Computed values

* Ba2ScNbO6 (space group P4/mmm, no. 123): SevenNet-0+D3(BJ) (machine-learned potential) formation energy -3.15 eV per atom
* CoNiB (space group Fmmm, no. 69): r2SCAN density of states within about 0.2 eV of the Fermi level 0.802 states/eV per atom, spin polarisation near the Fermi level -44.59 %, largest spin moment on one atom 1.278 μB
* ScIn3 (space group Pm-3m, no. 221), keeping the LaIn3 lattice: CHGNet 0.3.0 (machine-learned potential) longitudinal speed of sound in a polycrystal 2.023 km/s, transverse speed of sound in a polycrystal 0.672 km/s, elastic Debye temperature 75.42 K
* Pd2SnGe (space group Pmn21), -1% uniaxial strain along [100]: rVV10 volume 18.9 Å³ per atom
* Pb2SSe (space group Amm2): LDA hole mass (harmonic mean over directions) 0.211 m_e
* In2BP2Sb (space group I4mm, no. 107): PET-OMat-S (machine-learned potential) (remark: without LO-TO splitting) highest zone-center phonon 987 cm⁻¹
* NbTa2C3 (space group P-3m1, no. 164): r2SCAN density 12.15 g/cm³, mean distance to the nearest neighbour 2.228 Å, lattice constant a 3.161 Å, lattice constant c 7.755 Å, mean distance from the Nb site to its 6 nearest neighbours 2.248 Å
* ordered Mg0.375Cd0.125Hg0.5O (space group Pm, no. 6): MACE-MPA-0 (machine-learned potential) (remark: without LO-TO splitting) highest zone-center phonon 565 cm⁻¹